First-principles data

According to HSE, monoclinic TiCrBr6 (C2/c) has a sizes of the largest moments within atomic spheres (Cr) of 2.92 μB and a sizes of the largest moments within atomic spheres (Ti) of 0.86 μB.

According to r²SCAN, orthorhombic ZrRb2F6 (Cmcm) has a mean electron mass of 26.00 m_e.

According to r²SCAN, trigonal GaInCaF6 (P312) has a hole mass (in the ab plane) of 1.9 m_e and a hole mass (along c) of 1.9 m_e.

According to r²SCAN, tetragonal Al2Hf2Sc (P4/mbm) has a width of hyperbolic range of 0.00 eV and a mean interband ε2 from 800 to 2500 nm of 28.

According to r²SCAN, cubic ErB3H12 (Fm-3c) has a nearest neighbours (B–H) of 1.22 Å and a nearest neighbours (Er–H) of 2.28 Å.

At the r2SCAN+U+rVV10 level, monoclinic MoTl2Br4Cl2 (C2/m) shows a largest spin moment within a sphere of 1.46 μB.

According to r²SCAN, orthorhombic Al3Sr2Ge (Pmm2) has an elastic constant (C11) of 122 GPa, an elastic constant (C12) of 13.3 GPa, an elastic constant (C13) of 33.6 GPa, an elastic constant (C22) of 74.7 GPa, an elastic constant (C23) of 12.7 GPa and an elastic constant (C33) of 131 GPa.

At the r²SCAN level, tetragonal RhCoTi4 (P4/mmm) shows a nearest neighbours (Ti–Co) of 2.60 Å and a nearest neighbours (Ti–Rh) of 2.67 Å.

According to r²SCAN, In3Sb5O12 (I-43m) has a distance to the next valence band of 0.00 eV.

At the r2SCAN shifted to the HSE06 gap level, KTP-type RbScAsO4F shows a refractive index at long wavelengths of 1.63, an electronic permittivity of 2.66, a refractive index at 589 nm of 1.65, a birefringence at long wavelengths of 0.013, a birefringence at 589 nm of 0.014 and a Abbe number of 52.

According to r²SCAN, tetragonal Ni2FeTi (P4/mmm) has a mean interband ε2 from 800 to 2500 nm of 31.

At the r²SCAN level, rhombohedral Ag3Ca4Si (R-3m) shows a mean Bader basin volume (Ca) of 14.7 Å³, a mean Bader basin volume (Ag) of 32.8 Å³ and a mean Bader basin volume (Si) of 38.4 Å³.